* Zr₂B [R-3m]: r2SCAN meta-GGA total magnetic moment per atom 0.00 μ_B/atom